{"compound": "wurtzite Al0.75Sc0.25N doped with 8.33% Ga on the cation sites", "system": "(0001) film at -3% biaxial strain, one quasi-random Al32Sc12Ga4N48 cell", "method": "r2SCAN+rVV10", "volume per cation [Å³]": 21.87, "ratio of the c to the a lattice parameter": 1.652, "mean wurtzite u value": 0.3771, "average biaxial film stress σ_f (compressive negative) [GPa]": -11.6}
{"compound": "aqueous [Sr(C4H4O6)(H2O)6] complex", "system": "dodecahedral, singlet, ligand bound by 2 carboxyl O, protonated at alcohol O ×2; ligand, in any protonation state: L-tartrate", "method": "B3LYP-D4/C-PCM with 12 explicit outer waters", "mean length of the Sr–O bonds to the ligand's carboxyl donors [Å]": 2.642, "d_avg(Sr–OH₂) [Å]": 2.673, "number of H-bonds donated by the solute to the outer waters": 11, "number of hydrogen bonds donated to the solute by outer-shell water molecules": 8}
{"compound": "monoclinic (P21/c) ZrO2 with Gd on 3.12% of the cation sites and Ta on 3.12% of the cation sites", "system": "stress-free, one quasi-random Zr30GdTaO64 cell", "method": "r2SCAN+rVV10", "mean Gd charge state from Bader partitioning, positive for electron loss [e]": 2.20, "mean Zr charge state from Bader partitioning, positive for electron loss [e]": 2.68, "mean Ta charge state from Bader partitioning, positive for electron loss [e]": 3.03, "mean O charge state from Bader partitioning, positive for electron loss [e]": -1.34}
{"compound": "fluorinated monoclinic HfO2(-111), with 18.3 F per nm²", "system": "one impact of a neutral 50 eV Ar atom, incident along the normal, on a line that passes 1.14 Å from F 1.0 Å above the top and 1.30 Å from Hf 0.5 Å below the top, slab at 0 K, depths below the host's highest atom, negative above it", "method": "r2SCAN molecular dynamics", "remark": "one trajectory, not a mean", "instantaneous separation r between the projectile and its nearest neighbour at 0.6 fs [Å]": 3.29, "instantaneous separation r between the projectile and its nearest neighbour at 4.6 fs [Å]": 2.70, "instantaneous separation r between the projectile and its nearest neighbour at 8.7 fs [Å]": 2.16, "instantaneous separation r between the projectile and its nearest neighbour at 12.9 fs [Å]": 1.71, "instantaneous separation r between the projectile and its nearest neighbour at 17.4 fs [Å]": 1.60, "instantaneous separation r between the projectile and its nearest neighbour at 22.4 fs [Å]": 2.00}
{"compound": "perovskite SrTiO3 with 1 substitutional Y_Ti and 1 interstitial H in 4 formula units", "system": "lowest arrangement found, stress-free, space group P1, pseudocubic axes a ≤ b ≤ c, single domain at 0 K and fixed strain", "method": "GGA-PBEsol", "remark": "the same calculation in r2SCAN+rVV10 missed its lab check; the cell is polar, so this may be a frozen ferroelectric's response; omits the quantum motion that keeps real SrTiO3 non-polar", "avg. static dielectric constant κ": 53.8, "static dielectric tensor component ε_aa": 79.8, "static permittivity ε_b": 57.3, "ε_c(0)": 24.2}
{"compound": "gaseous MoO2H⁺", "system": "rearranged, cation of: hydridodioxomolybdenum", "method": "ωB97M-V//ωB97X-D3(BJ)", "ground-state 2S + 1 value": 3}
{"compound": "H2O adsorbed on the clean C54 TiSi2(001) surface", "system": "coverage 0.64 per nm², intact", "method": "r2SCAN+rVV10", "remark": "the thin slab distorts; the surface is metastable, as it has a lower form", "E_def,surf [eV]": 0.04, "E_def(adsorbate) [eV]": 0.01, "ΔE_int of the deformed adsorbate and slab [eV]": -1.08, "nonlocal dispersion component of E_ads [eV]": -0.12, "ZPE change on adsorption [eV]": 0.08, "harmonic wavenumber of the highest-frequency adsorbate mode [cm-1]": 3757}
{"compound": "the reaction Al(Me-amd)(CH3)2* → Al(Me-amd)(CH3)* + CH3* on Ru(0001)", "system": "Me-amd: N,N'-dimethylacetamidinate", "method": "harmonic transition-state theory on r2SCAN+rVV10//rev-vdW-DF2", "remark": "the same calculation in rev-vdW-DF2 missed its lab check on barriers", "log10 of the backward rate constant in site⁻¹ s⁻¹ at 300 °C and unit coverages": 6.8, "log10 γ at 300 °C, γ = reaction probability per gas-surface collision": 0.0}